Calculated properties

With r²SCAN+U, we obtain for Ba$_{4}$MnNbO$_{8}$ (space group Cmmm, no. 65) a net moment of 0.00 μB per atom.

With HSE06, we obtain for NaHgP (space group P6$_{3}$/mmc, no. 194) a net moment of 0.00 μB per atom.

With r²SCAN+U, we obtain for MoTiMn2O6 (space group No. 146) (remark: the magnetic order is undecided) a net moment of 0.00 μB per atom.

With r2SCAN, we obtain for AuPdRbCl4 (space group No. 74) a net moment of 0.00 μB per atom.

With r2SCAN, we obtain for MgMnPt2 (space group I4/mmm) a net moment of 0.00 μB per atom.

With r²SCAN+rVV10, we obtain for RbAuS2 (space group P4/mbm) a net moment of 0.00 μB per atom.

Calculations on Rb$_{2}$Mo$_{2}$OBr$_{6}$ (space group I4/mmm, no. 139) with r²SCAN+U+rVV10 yield a net moment of 0.00 μB per atom.

With PBE, we obtain for Rb$_{2}$NiP$_{2}$ (space group Cmcm, no. 63) a net moment of 0.00 μB per atom.

With r2SCAN, we obtain for NaMgBe$_{3}$F$_{9}$ (space group R3, no. 146) a net moment of 0.00 μB per atom.

Calculations on GdCCl (space group C2/m, no. 12) with r²SCAN+rVV10 yield a net moment of 0.00 μB per atom.

With r2SCAN, we obtain for CaGe$_{2}$P$_{2}$ (space group R$\bar{3}$m, no. 166) a net moment of 0.00 μB per atom.

Calculations on lutetium tellurate (space group P$\bar{3}$1c, no. 163) with PBE yield a net moment of 0.00 μB per atom.

With r2SCAN, we obtain for TaVC$_{2}$ (space group I4$_{1}$/amd, no. 141) a net moment of 0.00 μB per atom.

With r²SCAN+rVV10, we obtain for AuMn2TlTe4 (space group No. 74) (remark: the magnetic order is undecided) a net moment of 0.53 μB per atom.

Calculations on ReO$_{3}$Cl (space group Pmn2$_{1}$, no. 31) with r²SCAN+rVV10 yield a net moment of 0.00 μB per atom.

Calculations on pyrochlore Ca$_{2}$Os$_{2}$O$_{7}$ with HSE06 yield a net moment of 0.00 μB per atom.

Calculations on BaPdO$_{2}$ (space group Cmcm, no. 63) with r²SCANh yield a net moment of 0.00 μB per atom.

Calculations on LiBi$_{3}$O$_{4}$Cl$_{2}$ (space group Amm2, no. 38) with r²SCANh yield a net moment of 0.00 μB per atom.

With r2SCAN, we obtain for Mn2Fe2O5 (space group Cmcm) a net moment of 0.00 μB per atom.

With r2SCAN, we obtain for KAgF$_{6}$ (space group R$\bar{3}$, no. 148) a net moment of 0.00 μB per atom.

With vdW-DF-cx, we obtain for LiCu$_{2}$TaSe$_{4}$ (space group I$\bar{4}$2m, no. 121) a net moment of 0.00 μB per atom.

With r2SCAN, we obtain for tetragonal potassium hexabromoiridate(IV) a net moment of 0.00 μB per atom.

Calculations on Zr3TaNi2 (space group Fmm2) with PBE yield a net moment of 0.00 μB per atom.

Calculations on RbSc(SO4)2 (space group P-3m1) with r2SCAN yield a net moment of 0.00 μB per atom.

Calculations on cesium ozonide (space group P2$_{1}$/c, no. 14) with r2SCAN (remark: the magnetic order is undecided) yield a net moment of 0.00 μB per atom.

With r2SCAN, we obtain for CdInAsS (space group R3m) a net moment of 0.00 μB per atom.

Calculations on KTlS (space group P2$_{1}$/m, no. 11) with r²SCAN+rVV10 yield a net moment of 0.00 μB per atom.

With r2SCAN, we obtain for Na$_{2}$CdH$_{4}$ (space group Ama2, no. 40) a net moment of 0.00 μB per atom.

Calculations on CuAuI4 (space group P2/c) with PBE yield a net moment of 0.00 μB per atom.

Calculations on MgIn$_{2}$TeSe$_{3}$ (space group R3m, no. 160) with r2SCAN yield a net moment of 0.00 μB per atom.

With r2SCAN, we obtain for ZrCuSn (space group P6$_{3}$mc, no. 186) a net moment of 0.00 μB per atom.

With HSE06, we obtain for Cu2MnGaTe4 (space group I-42m) a net moment of 0.50 μB per atom.